Computed values

Calculations on La on Hf's site next to a vacancy of O in HfZrO4 [Pc] (polar orthorhombic phase, Hf and Zr in alternate (001) planes, charge -2, spin 1/2, on the O site with 2 Hf and 1 Zr at a mean 2.11 Å, about C1 symmetry, nucleus: Zr with 6 O at 2.05 to 2.38 Å, 5.06 Å from the atom with the most spin) with HSE06 hybrid DFT (remark: not checked against measurements) yield a quadrupolar coupling constant of ⁹¹Zr of -36.6 MHz and a quadrupole asymmetry parameter of 0.70.
With r2SCAN on HSE06 geometries, we obtain for the Zr-La pair (Zr(Hf)–La(Hf)) in monoclinic HfO2 (charge 0, spin 1/2, about C1 symmetry, nucleus: Hf with 7 O at 2.02 to 2.29 Å, 3.89 Å from the atom with the most spin) a site spin magnetisation (Voronoi-cell integration) of 0.004 electrons.
With LAK on r2SCAN geometries, we obtain for an O atom (bonded to 2 In and 1 Zn; 3.90 Å from the defect) at interstitial H (charge -1; as a hydroxyl; nearest metals Zn at 2.4 Å, In at 2.6 Å, In at 2.7 Å, Ga at 2.9 Å and Zn at 2.9 Å) in amorphous phase of In-Ga-Zn-O with 1:1:2 cation stoichiometry (remark: such values missed their lab check; a learned potential made the glass; it may ionize in a larger cell; metals trap two of the electrons, and in HSE06 such forms are almost never as stable as charge +1; includes a lasting rearrangement of the glass) a ¹⁷O C_Q of 3.34 MHz.
Calculations on a free-standing α-Al2O3(0001) slab (corundum, R-3c) with 7 cation layers (indexed on a 4.8 × 4.8 × 13.0 Å cell, 2×2 cell, bare, doped with 2 Ca for Al and 1 O vacancy per 78 Å² cell, dopants in the outermost cation layer) with r2SCAN+rVV10 (remark: not checked against measurements) yield a solution energy (taking up rock-salt CaO and giving off corundum) of 0.487 eV per Ca and a change in E_vac(dopant side) − E_vac(far side) due to doping of 1.21 eV.
With G0W0@r2SCAN + r2SCAN+rVV10 relaxation energies, we obtain for interstitial Pd in ordered Mg0.5Zn0.5Se [P-4m2] (an ordered alloy) (remark: a lower state may be missing; less sure for a partly filled d or f shell; the host's gap may be too narrow; not converged with the cell's size; not checked against measurements) a (0/1+) defect level above the top of the valence band of 1.08 eV.
Calculations on gaseous SnH(NMe2) (name: (dimethylamido)hydridotin) with binary-encounter-Bethe (BEB) theory on G0W0 levels//ωB97X-D3(BJ) (remark: not checked against measurements) yield a Maxwellian-averaged ionization rate coefficient at an electron temperature of 2 eV of 8.1e-16 m³/s, a Maxwellian-averaged ionization rate coefficient at an electron temperature of 3 eV of 5e-15 m³/s, a Maxwellian-averaged ionization rate coefficient at an electron temperature of 5 eV of 2.6e-14 m³/s and a Maxwellian-averaged ionization rate coefficient at an electron temperature of 10 eV of 1.1e-13 m³/s.
Calculations on an O atom (bonded to 3 In and 1 Zn; to 2 In and 1 Zn without the defect; 2.93 Å from the defect) at interstitial H (charge -1; as a hydroxyl; nearest metals Zn at 2.4 Å, Zn at 2.4 Å, In at 2.6 Å, Zn at 2.7 Å and In at 2.9 Å) in amorphous In-Zn oxide (In:Zn = 1:5) with r2SCAN meta-GGA (remark: not checked against measurements; a learned potential made the glass; it may ionize in a larger cell; metals trap two of the electrons, and in HSE06 such forms are almost never as stable as charge +1; without the cell's charged background, about 0.2 eV higher per unit of positive charge; with the core hole its sign may differ) yield an initial-state O 1s core-level shift (CLS) from the mean O binding energy in the defect-free film of 0.01 eV and an initial-state O 1s core-level shift (CLS) from the same atom's binding energy in the pristine structure of 0.40 eV.
With r2SCAN meta-GGA, we obtain for Al on Ge's site next to interstitial H in rutile GeO2 [P42/mnm] (charge 0, C1 symmetry, local vibrational mode: the 2nd highest of 4, a bend or wag of H across its bond to O) a mode kinetic energy fraction on the defect H of 0.96, a mode kinetic energy fraction on O at 0.98 Å from the defect's H of 0.03 and an angle between the c axis and the displacement of the defect H atom of 84 degrees.
With rev-vdW-DF2, we obtain for the reaction MoI4* + Si* -> MoI3* + SiI* on silicon-terminated tetragonal MoSi2(112) precovered with 16.9 Si/nm² (1.24 nm² cell) (remark: this method missed its lab check on clean surfaces' barriers; the surface itself rearranges; the layer rearranges into a lower form than its reference; the layer has a lower arrangement that the search missed; the barrier may be too high, as the path starts above the reactants' lowest state) an E_act vs. separately adsorbed reactants of 1.19 eV.
With HSE06 on r2SCAN geometries, we obtain for the monoclinic β polymorph of Ga2O3 (C2/m) with Ga-site As doping (site fraction 4.17%, dopant density 1.6×10²¹/cm³) (periodic array of neutral dopants, site beside 6 O, at the undoped r2SCAN lattice, site symmetry m, no spin-orbit coupling) (remark: not checked against measurements; another form is close in energy, and other methods may prefer it) a dopant-induced energy shift of the lowest-lying state split from the valence-band edge of -0.066 eV, a Bloch spectral weight of the lowest level of the split VBM of 25 %, a shift of the second-lowest VBM sublevel (doped − undoped) of -0.024 eV and a spectral weight in the next-to-lowest level arising from valence band edge splitting of 68 %.
With r2SCAN meta-GGA, we obtain for diffusion of interstitial P in NTa [P-6m2] (at rest P takes a site of N and pushes that atom out, at the highest saddle for diffusion in three dimensions, P next to 2 N and 3 Ta) a shortest P-N interatomic distance of 1.77 angstrom, a shortest P-Ta interatomic distance of 2.11 angstrom, a distance between the P atom and the closest N site of the perfect lattice of 1.49 angstrom and a P hop length of 1.64 angstrom.
Calculations on the reactant-side complex (gas-phase protolysis, WO(CH3O)F3 + CH3OH → WO(CH3O)2F2 + HF) (singlet) with PBE0-D3(BJ)//ωB97X-D3(BJ) (remark: not checked against measurements) yield a 298 K enthalpy referenced to the isolated reactants of -72.4 kJ mol⁻¹.
Calculations on the aqueous cleavage of the Si-O bond of Si(OH)3-OSi(NH2)3 (a cluster model of silicon oxynitride) by water (helped by H3PO4) (3 further explicit waters, etchant at 1 mol/L, associative path) with ωB97M-V/SMD//B3LYP-D4 (remark: this method missed its lab check) yield a gas-phase electronic contribution to the activation free energy at 25 °C of 250.5 kJ mol⁻¹, a continuum solvation term of the activation Gibbs energy ΔG‡ at 25 °C of -175.3 kJ mol⁻¹, a ZPE contribution to ΔG‡ at 25 °C of 3.1 kJ mol⁻¹, a thermal contribution to the activation enthalpy (excluding zero-point energy) at 25 °C of -2.5 kJ mol⁻¹ and an entropy correction (-TΔS) to the Gibbs activation energy at 25 °C of 5.5 kJ mol⁻¹.
With binary-encounter-Bethe (BEB) theory on Hartree-Fock orbitals with an ωB97M-V threshold, we obtain for gaseous AsCl2(NHtBu) (name: (tert-butylamino)dichloroarsine) (remark: not checked against measurements) a total electron impact ionisation cross-section at 10 eV of 0.0966 Å².
Calculations on H2O on Mo(321) with 3.6 preadsorbed N(CH3)2 per nm² (1.11 nm² cell) with optB88-vdW//rev-vdW-DF2 (remark: the same calculation in rev-vdW-DF2 missed its lab check on clean surfaces) yield an energy of adsorption (negative = exothermic) of -0.54 eV and an adsorption energy difference from the bare surface (positive if weaker) of 0.31 eV.
Calculations on the reaction Sn* + 4 F* + SiBr4(g) → Sn vacancy + SnF3Br(g) + SiFBr3(g) at a top Sn atom (originally bonded to 6 F) on (001) facet of SnF4 (1.65 nm² cell) with r2SCAN+rVV10 (remark: this method missed its lab check on which materials etch) yield an overall energy of reaction per atom etched of 3.40 eV.
Calculations on H_i in a-In-Mg-Zn-O (In:Mg:Zn = 3:1:2) (charge -1, with H bonded to Zn at 1.80 Å, In at 2.02 Å, Mg at 2.28 Å, and 2.53 Å from the nearest O) with r2SCAN meta-GGA (remark: a learned potential made the glass; this method's wavenumbers just missed their lab check) yield a highest harmonic wavenumber of H of 1151 cm⁻¹ and a q_Bader(H) of -0.53 e.
With HSE06 hybrid DFT, we obtain for a near-interface V_N in a pseudomorphic Al0.25Ga0.75N/GaN(0001) heterostructure (4.2 Å into the GaN from interface 1, the Ga face, (0001), of GaN against Al0.25Ga0.75N, total charge +2, reaction: H in the N vacancy → the vacancy + H on a nearby anion) (remark: one path at one site in one model; not checked against measurements) a forward activation energy of 2.40 eV.
With HSE06 on r2SCAN geometries, we obtain for a Ga atom (bonded to 4 O; 2.89 Å from the defect) at an O vacancy holding two H (charge 0; as two H on metals; the missing O was bonded to 3 Ga; nearest metals Ga at 2.0 Å, Ga at 2.1 Å, Ga at 2.5 Å, Ga at 3.4 Å and In at 3.5 Å) in amorphous InGaO_x (In/Ga = 1/5) (remark: such values missed their lab check; a learned potential made the glass) a ⁷¹Ga quadrupole coupling C_Q (eQV_zz/h) of -13.9 MHz.
With r2SCAN molecular dynamics, we obtain for the recoil ejection of O from the surface of O-modified Al(111) (10.9 O nm⁻² added to the bare surface) (kick along the outward normal to the O atom, which has 3 O-Al bonds to the surface and lies 0.02 Å below the highest atom, 0.83 nm² cell at 0 K, one trajectory after a recoil of 10.81 eV) a ΔE_pot(t = 4.82 fs) of 1.41 eV, a ΔE_pot(t = 10.29 fs) of 4.17 eV, a ΔE_pot(t = 15.91 fs) of 6.09 eV, a ΔE_pot(t = 24.4 fs) of 7.28 eV, a ΔE_pot(t = 34.61 fs) of 8.03 eV and a ΔE_pot(t = 44.48 fs) of 8.54 eV.
Calculations on a shorted capacitor of polar (Pca21) Hf0.5Zr0.5O2 (001) on Ti-ended TiN(111) and under Ta-ended TaN(111) (8 cation planes thick, ordered alloy, rock-salt TiN and rock-salt TaN strained to fit the film, abrupt single-domain model, polarization counted from cubic fluorite) with r2SCAN+rVV10 (remark: not checked against measurements; an electrode reconstructed; such voltages were far off in lab checks, mostly with the wrong sign) yield a built-in bias from the top-minus-bottom electron barrier difference at zero electric displacement of 0.71 V.
Calculations on the homogeneous gas-phase protolytic reaction between AlHCl2 and H2 producing AlH2Cl and HCl with transition-state theory with Eckart tunneling on ωB97M-V//ωB97X-D3(BJ) (remark: this method missed its lab check on rates) yield a log10(k_∞/cm³ molecule⁻¹ s⁻¹) at 100 °C of -31.5, a log10(k_∞/cm³ molecule⁻¹ s⁻¹) at 200 °C of -27.3, a log10(k_∞/cm³ molecule⁻¹ s⁻¹) at 300 °C of -24.5 and a log10(k_∞/cm³ molecule⁻¹ s⁻¹) at 400 °C of -22.5.
With ωB97M-V/C-PCM//B3LYP-D4 with no outer waters, we obtain for the solution equilibrium [Ti(H2O)6]^3+ + C6H5O7^3- <=> [Ti(C6H6O7)(OH)(H2O)2] + 3 H2O (water as solvent) (ligand, in any protonation state: citrate) (remark: the same calculation in ωB97M-V/SMD missed its lab check) a log10 of the complex formation constant at 25 °C of 53.6.
Calculations on the fifth transition state in the aqueous cleavage of the Si-Si bond of SiF2-Si on an edge of a ten-atom cage cut from silicon and capped with H, as on a (100) face (a cluster model of silicon) by NH2O⁻ (3 further explicit waters, etchant at 1 mol/L, associative path; at this point: H transfer) with B3LYP-D4/C-PCM yield a d(Si–Si) for the bond to the leaving group of 4.532 angstrom and a magnitude of the imaginary frequency ν‡ of 1131 cm⁻¹.
With LAK on r2SCAN geometries, we obtain for a Ga atom (bonded to 4 O; to 5 O without the defect; 3.47 Å from the defect) at an O vacancy holding one H (charge -1; as H on metal; the missing O was bonded to 3 In and 1 Zn; nearest metals In at 2.1 Å, In at 2.1 Å, In at 2.4 Å, Zn at 2.4 Å and Zn at 3.0 Å) in amorphous InGaZnO4 (remark: such values missed their lab check; a learned potential made the glass; it may ionize in a larger cell; metals trap two of the electrons, and in HSE06 such forms are almost never as stable as charge +1) a ⁷¹Ga quadrupole coupling C_Q (eQV_zz/h) of -24.8 MHz.
Calculations on the transition state for H penetration into the Rh(100) surface (the most weakly bound atom of an adsorbed layer of 10.4 H atoms/nm² (6 per cell), with the others left on the surface, between its most stable site on the surface and that up to 2.15 Å deep) with rev-vdW-DF2 (remark: the saddle leads to a state with another adatom moved) yield a maximum host-atom displacement induced by all H atoms in the cell of 0.36 angstrom and a substrate distortion energy E_dist per cell from all hydrogen atoms combined of 0.54 eV.
Calculations on the reaction O-Mn(EtCp)* + H2S → O-Mn(SH)* + EtCpH (co-reactant's ligand exchange; following O-H* + Mn(EtCp)2 → O-Mn(EtCp)* + EtCpH; the grafted Mn is bonded to one O and one OH of the surface) on α-cristobalite SiO2(101) with 4.9 Q3 silanols (single Si-OH) per nm² (1.63 nm² cell) with rev-vdW-DF2//r2SCAN+rVV10 (remark: r2SCAN+rVV10 missed its lab check on barriers) yield an activation energy from the adsorbed state of 0.49 eV, a ΔE‡ measured from the infinitely separated reactants of 0.01 eV, a reverse barrier height with respect to the products in their adsorbed state of 0.58 eV and an overall energy barrier including desorption (largest rise from any state to a later one) of 0.75 eV.
Calculations on a T-phase (P42/nmc) ZrO2 (101) film with 6 layers of metal ions and vacuum on both sides (indexed on a 3.6 × 3.6 × 5.2 Å cell, with 2 H2O taken up on each face, doped with 1 Ge for Zr per 45 Å² cell, dopants in the second cation layer) with r2SCAN+rVV10 (remark: this method missed its lab check) yield an energy change on moving Ge from the film's middle to the site, negative if favorable of -0.307 eV per Ge.
Calculations on the band of the rock of CH3 bonded to N (the 2nd highest in wavenumber of 3 such; one mode per cell) at the reacting site before the step SiMe3* → SiMe2* + Me* (earlier: SiMe3(NMe2) dissociates at its bond to NMe2) on clean Ru(0001) surface (1.0 nm² cell) with rev-vdW-DF2 (remark: not checked against measurements) yield a per-cell infrared absorption intensity for light polarized normal to the surface of 0.0 km/mol.
Calculations on interstitial Mo in rutile O2Ti [P42/mnm] with r2SCAN with HSE06 band edges (remark: a lower state may be missing; an unsure finite-size correction; the guest may have taken a host atom's site; such peaks were too low in GaN) yield a peak photon energy emitted if hole capture by the +4 charge state is radiative of 1.53 eV.
Calculations on an In atom (bonded to 5 O; 3.30 Å from the defect) at an O vacancy (charge +2; the missing O was bonded to 2 In and 1 Zn; nearest metals Zn at 2.3 Å, In at 2.5 Å, In at 2.9 Å, Zn at 3.2 Å and In at 3.2 Å) in amorphous InZnO_x (In/Zn = 5/1) with LAK on r2SCAN geometries (remark: such values missed their lab check, which had only other elements; a learned potential made the glass) yield a ¹¹⁵In quadrupolar coupling constant C_Q of 124 MHz.
Calculations on gas-phase ligand exchange between RuH3F2 and SiH4 to form RuH4F and SiH3F with ωB97X-D3(BJ) yield a ΔS_r(T = 298 K, P = 1 bar) of 13.8 J/(mol K) and a ΔZPE of reaction of -1.6 kJ mol⁻¹.